We ran r²SCAN+rVV10 on the (001) face of CoTiP (No. 62) (film 13.5 angstroms in thickness) and found that its N(E) within ~0.2 eV of E_F is 0.637 states/eV per atom. We ran DFT (r2SCAN) on Tl substituting for Hg (site 1 of 3) in CdHg6SeTe6 (Imm2) (1 in 12) and found that its cell parameter a is 4.632 Å, its b is 32.40 Å, its cell length c is 6.539 Å, its average bond length at the dopant site (4 nearest neighbors) is 3.000 Å and its relative change in volume per atom is 1.531 %. We ran N12 on Cl_O (3-fold site) in GaMn₂InO₆ (No. 146) (substitution level 1/24) (remark: doubtful: it includes the strain energy of another functional's geometry) and found that its energy of substitution is 3.3 eV. We ran DFT (PBEsol) on Vac_Zr⁰ in Pd₆ZrSc (No. 123) (relative to the pure elements, supercell of 32 atoms) (remark: doubtful) and found that its energy of formation is 5.4 eV. When Nᵢ⁰ in CaBa (No. 166) (32-site supercell) is calculated with DFT (r2SCAN), the displacement d_max of the most displaced host atom is 0.400 Å. We ran DFT (PBEsol) on Y3FeAl3Sn2 (P-62m) and found that its elastic tensor component C33 is 161.2 GPa, its elastic tensor component C44 is 82.42 GPa, its ν_H is 0.222, its polycrystalline longitudinal sound velocity is 5.302 km/s, its transverse acoustic velocity v_T in polycrystalline form is 3.171 km/s and its Debye temperature from elastic wave velocities is 379.3 K. When Vac_Au⁰ in InZn₃Au₄ (No. 123) (relative to the pure elements, supercell of 32 atoms) is calculated with MACE-MPA-0 (machine-learned potential), the energy of formation is 0.2 eV. We ran hybrid DFT (HSE06) on InAlFe₃Si₃ (No. 2) and found that its avg. distance from In to its 13 NNs is 2.792 Å.